We ran PBE0-D3(BJ)//ωB97X-D3(BJ) on the gas-phase ion-pair formation e⁻ + TiH2F2 → TiHF2⁺ + H⁻ + e⁻ (remark: not checked against measurements) and found that its thermochemical threshold E_th(0 K) is 10.68 eV.

When the gas-phase dissociative ionization e⁻ + ZnEt(NMe2) → Zn(NMe2) + C2H5⁺ + 2 e⁻ is calculated with PBE0-D3(BJ)//ωB97X-D3(BJ) (remark: not checked against measurements), the thermochemical threshold E_th(0 K) is 11.01 eV.

When the gas-phase dissociative ionization e⁻ + Ti(C5Me5)(OMe) → Ti(OMe) + C5Me5⁺ + 2 e⁻ is calculated with PBE0-D3(BJ)//ωB97X-D3(BJ) (remark: not checked against measurements; a ground state's spin is unsure), the thermochemical threshold E_th(0 K) is 10.95 eV.

When the gas-phase dissociative ionization e⁻ + Hdmpd → (CH3)2CCHCCH2⁺ + CH3 + 2 e⁻ (parent molecule: 2,4-dimethyl-1,3-pentadiene) is calculated with ωB97M-V//ωB97X-D3(BJ), the thermochemical threshold E_th(0 K) is 10.18 eV.

When the gas-phase dissociative ionization e⁻ + YCl2(OiPr) → YCl2⁺ + OiPr + 2 e⁻ is calculated with ωB97M-V//ωB97X-D3(BJ) (remark: not checked against measurements), the thermochemical threshold E_th(0 K) is 11.70 eV.

When the reaction GeBr2I(g) + e⁻ → GeBr2⁺(g) + I⁻(g) + e⁻ is calculated with CCSD(T)//ωB97X-D3(BJ) (remark: not checked against measurements), the thermochemical threshold E_th(0 K) is 7.53 eV.

When the gas-phase dissociative electron attachment e⁻ + NH → N + H⁻ is calculated with B2GP-PLYP-D3(BJ)//ωB97X-D3(BJ) (remark: not checked against measurements), the thermochemical threshold E_th(0 K) is 2.84 eV.

When the gas-phase dissociative ionization e⁻ + SiMe3(iBu) → SiMe2(iBu) + CH3⁺ + 2 e⁻ is calculated with PBE0-D3(BJ)//ωB97X-D3(BJ) (remark: not checked against measurements), the thermochemical threshold E_th(0 K) is 13.74 eV.

We ran r2SCAN-D4//ωB97X-D3(BJ) on the gas-phase dissociative ionization e⁻ + ZnH(tBu) → Zn(tBu)⁺ + H + 2 e⁻ (remark: not checked against measurements) and found that its thermochemical threshold E_th(0 K) is 9.71 eV.

We ran PBE0-D3(BJ)//ωB97X-D3(BJ) on the gas-phase dissociative ionization e⁻ + ZnEtCl → ZnEt + Cl⁺ + 2 e⁻ (remark: not checked against measurements) and found that its thermochemical threshold E_th(0 K) is 17.54 eV.

When the gas-phase dissociative ionization e⁻ + SiHMeCl2 → SiHCl2 + CH3⁺ + 2 e⁻ is calculated with B2GP-PLYP-D3(BJ)//ωB97X-D3(BJ) (remark: not checked against measurements), the thermochemical threshold E_th(0 K) is 13.65 eV.

We ran B2GP-PLYP-D3(BJ)//ωB97X-D3(BJ) on RuI(CO)⁻ formation through loss of neutral CO in DEA to gaseous RuI(CO)2 (remark: not checked against measurements) and found that its thermochemical threshold E_th(0 K) is -0.47 eV.